Calculated properties

hexagonal AsLi10Si2 [No. 187]
functional: PBE
ρ_calc: 1.50 g/cm3
energy above the convex hull of competing phases: 61 meV/atom
energy of cohesion: 2.50 eV atom⁻¹
density of states at the Fermi energy: 0.14 per eV per atom

orthorhombic BeSiN2 [Pna21]
functional: r2SCAN+rVV10
E_f: -1.5 eV atom⁻¹